DFT results

PbO (P42/mnm) by HSE06 => calculated bandgap energy 0.62 eV [experimental value: PbO (phase not stated): band gap 2.8 eV]
Ru2N (#166), at 8 GPa by HSE06 => calculated bandgap energy 0.00 eV
ZnHgCdS3 (#44) by r2SCAN => calculated bandgap energy 1.05 eV
CdSr2O3 (#164) by WC => calculated bandgap energy 2.07 eV
AuAgICl (#8) by LDA => calculated bandgap energy 1.46 eV
ordered Ge1.5Sn1.5C (#160) by HSE06 => calculated bandgap energy 0.00 eV
α-PtTi by LDA => calculated bandgap energy 0.00 eV
InGeAsS (#156) by r2SCAN+rVV10 => calculated bandgap energy 0.81 eV
GaCsS2 (#140) by DD-PBE0+SOC => calculated bandgap energy 4.35 eV
Cd3BeS4 (#215), ε_biax = -0.5% in the (001) plane by HSE06 => calculated bandgap energy 2.78 eV
Al4PtNi (#123) by HISS => calculated bandgap energy 0.00 eV
Sc2Te3 (P21/m) by HSE06 => calculated bandgap energy 0.99 eV